Simulation summary

When BaPbMgO2Br2 (Cm) is calculated with SevenNet-l3i5 (machine-learned potential), the lowest ω_opt(Γ) (< 0 if imaginary) is 52.44 cm^-1.

We ran rVV10 on tetradymite-type Bi2Te2Se (shear strain of +5.4% between the [11-20] and [1-100] directions) and found that its lowest ω_opt(Γ) (< 0 if imaginary) is 33.67 cm^-1.

When Li2AuH5 (I4mm, no. 107) is calculated with PET-OMat-S (machine-learned potential), the lowest ω_opt(Γ) (< 0 if imaginary) is -123.5 cm^-1.

When Sr4NiAu (P4/mmm, no. 123) is calculated with DFT-PBEsol, the lowest ω_opt(Γ) (< 0 if imaginary) is 26.86 cm^-1.

We ran DFT-PBEsol on Mo2Cr3Fe (R-3m) and found that its lowest ω_opt(Γ) (< 0 if imaginary) is 131.0 cm^-1.

When HfNbFe (Imma) is calculated with DFT-r2SCAN, the lowest ω_opt(Γ) (< 0 if imaginary) is 54.67 cm^-1.

We ran SevenNet-l3i5 (machine-learned potential) on LuLaO2 (R-3m, no. 166) and found that its lowest ω_opt(Γ) (< 0 if imaginary) is 54.69 cm^-1.

We ran DFT-PBEsol on Ga4BAs5 (R3m, no. 160) (-1% strain applied along the [11-20] axis) and found that its lowest ω_opt(Γ) (< 0 if imaginary) is 45.04 cm^-1.

When In4GaP4As (Imm2, no. 44) (in the In4GaP4Sb lattice) is calculated with DFT-r2SCAN, the lowest ω_opt(Γ) (< 0 if imaginary) is 51.37 cm^-1.

When LaPdIn2Si (Imm2, no. 44) is calculated with DFT-HSE06, the lowest ω_opt(Γ) (< 0 if imaginary) is 38.87 cm^-1.

We ran DFT-PBEsol on Sc3AlN4 (Pm-3m) (-1.5% uniaxial strain along [001]) and found that its lowest ω_opt(Γ) (< 0 if imaginary) is -72.74 cm^-1.

We ran DFT-r2SCAN on cinnabar-type cadmium telluride (under biaxial strain of -1.2% in the (10-10) plane) and found that its lowest ω_opt(Γ) (< 0 if imaginary) is 15.80 cm^-1.

We ran DFT-r2SCAN on Zn4AsPN6 (Cm) (+2% biaxial strain in the (010) plane) and found that its lowest ω_opt(Γ) (< 0 if imaginary) is 123.6 cm^-1, its mean high-frequency relative permittivity is 5.473 and its n_avg (long-wavelength limit, mean over directions) is 2.339.

When A15 Mo3Ir (external pressure of 5 GPa) is calculated with HSEsol, the lowest ω_opt(Γ) (< 0 if imaginary) is 86.37 cm^-1.

We ran DFT-r2SCAN on Be2PdO4 (Cmmm, no. 65) and found that its lowest ω_opt(Γ) (< 0 if imaginary) is -408.4 cm^-1, its mean high-frequency relative permittivity is 5.448 and its n_avg (long-wavelength limit, mean over directions) is 2.334.

When Cs2PbCl4Br2 (I4/mmm) (on the lattice of Cs2GeCl4Br2) is calculated with DFT-r2SCAN, the lowest ω_opt(Γ) (< 0 if imaginary) is 39.69 cm^-1.

We ran DFT-PBEsol on TaReMoP3 (Cm) and found that its lowest ω_opt(Γ) (< 0 if imaginary) is 123.8 cm^-1, its e-ph coupling constant is 0.315 and its mean free path of electrons at 300 K is 7.702 nm.

When half-Heusler TiIrAs is calculated with DFT (LDA), the lowest ω_opt(Γ) (< 0 if imaginary) is 209.0 cm^-1.

When In4P2AsSb (P3m1, no. 156) is calculated with DFT-PBEsol, the lowest ω_opt(Γ) (< 0 if imaginary) is 29.51 cm^-1.

We ran MACE-MPA-0 (machine-learned potential) on LaCuS2 (P3m1, no. 156) and found that its lowest ω_opt(Γ) (< 0 if imaginary) is 54.72 cm^-1.

We ran DFT-HSE06 on rhombohedral Al4C3 (R-3m) (+5.4% shear strain between [0001] and [11-20]) and found that its lowest ω_opt(Γ) (< 0 if imaginary) is 169.4 cm^-1.

We ran PET-OMat-S (machine-learned potential) on NbNiCuIn (F-43m, no. 216) and found that its lowest ω_opt(Γ) (< 0 if imaginary) is 139.0 cm^-1.

When CS2 (carbon disulphide) (Pa-3, no. 205) is calculated with vdW-DF2, the lowest ω_opt(Γ) (< 0 if imaginary) is 40.32 cm^-1.

We ran DFT-r2SCAN on PbCd2ZnSe4 (Pm) and found that its lowest ω_opt(Γ) (< 0 if imaginary) is 21.79 cm^-1.